DFT results

amorphous SiO<sub>2</sub> film surface with an areal OH density of 4.1/nm², reaction [CHO2]* + Ru(EtCp)2 → EtCp* + [CHO2]Ru(EtCp) (Ru(EtCp)2 = bis(ethylcyclopentadienyl)ruthenium) at a full inhibitor layer of HCOOH (bound by HCOOH + OH* → CHO2* + H2O; 4.1 per nm²), 1.45 nm² slab cell, gas phase at 10 Pa
functional: transition-state theory on ωB97M-V//r2SCAN+rVV10
remark: not checked against measurements; one patch of a glass that a learned potential made; the slab has a lower form; with estimated vibrations
Arrhenius activation energy for product desorption into the gas phase at 250 °C: 0.91 eV
base-10 logarithm of the product desorption rate constant in s⁻¹ at 250 °C: 10.2

β-Si<sub>3</sub>N<sub>4</sub>(0001) with mixed OH/NH termination (6.0 and 6.0 groups per nm², respectively), reaction O-H* + RuCpEt(CO)2 → O-Ru(C5H5)(CO)2* + C2H6 (RuCpEt(CO)2 = dicarbonyl(cyclopentadienyl)(ethyl)ruthenium), 1.50 nm² slab cell, gas phase at 10 Pa
functional: transition-state theory on rev-vdW-DF2//r2SCAN+rVV10
remark: not checked against measurements; the slab has a lower form
Arrhenius activation energy for product desorption into the gas phase at 250 °C: 0.14 eV
base-10 logarithm of the product desorption rate constant in s⁻¹ at 250 °C: 12.7